When Ru(tmm)(CO)3 adsorbed on Ru(0001) precovered with 3.1 tmm per nm² (1.59 nm² cell, tmm: trimethylenemethane) is calculated with optB88-vdW//rev-vdW-DF2 (remark: the same calculation in rev-vdW-DF2 missed its lab check on clean surfaces; an adsorbed state may be short-lived; it binds differently on the clean surface), the ΔΔE_ads vs. clean surface (positive = weaker binding) is 2.56 eV.

We ran optB88-vdW//rev-vdW-DF2 on HCO adsorbed on Rh(111) already carrying 6.0 Cl adatoms per square nanometre (1.01 nm² cell) (remark: the same calculation in rev-vdW-DF2 missed its lab check on clean surfaces; an adsorbed state may be short-lived) and found that its ΔΔE_ads vs. clean surface (positive = weaker binding) is 0.26 eV.

We ran rev-vdW-DF2 on MoF6 adsorbed on Mo(110) already carrying 10.7 H adatoms per square nanometre (1.12 nm² cell) (remark: this method missed its lab check on clean surfaces; a bond is so stretched that an adsorbate may be little more than its pieces; an adsorbed state may be short-lived; a ligand has nearly left the adsorbed molecule; it binds differently on the clean surface) and found that its ΔΔE_ads vs. clean surface (positive = weaker binding) is 0.43 eV.

When Ni(Me-amd)2 adsorbed on Al/Ni-terminated NiAl(110) precovered with 4.9 CN per nm² (1.64 nm² cell, Me-amd: N,N'-dimethylacetamidinate) is calculated with RPBE//rev-vdW-DF2 (remark: the same calculation in rev-vdW-DF2 missed its lab check on clean surfaces; it binds differently on the clean surface), the ΔΔE_ads vs. clean surface (positive = weaker binding) is 1.27 eV.

We ran RPBE//rev-vdW-DF2 on atomic H adsorbed on Ir(111) precovered with 15.5 Si per nm² (1.61 nm² cell) (remark: the same calculation in rev-vdW-DF2 missed its lab check on clean surfaces; the clean surface's cell may differ in width) and found that its ΔΔE_ads vs. clean surface (positive = weaker binding) is 0.47 eV.